The band of the Si-O stretch of OH bonded to Si (mixed with the bend of OH bonded to Si; motion of the slab's own bonds; the higher in wavenumber of 2 such; one mode per cell) at the reacting site after the step O-H* + Si(nPr)Cl3 → O-Si(nPr)Cl2* + HCl on amorphous SiO2 with 4.1 OH per nm² (1.5 nm² cell) was studied in rev-vdW-DF2 (remark: not checked against measurements; one small patch, and a learned potential made the glass; the product may have lower forms), where its infrared intensity (per cell, field normal to the surface) equals 2.4 km/mol.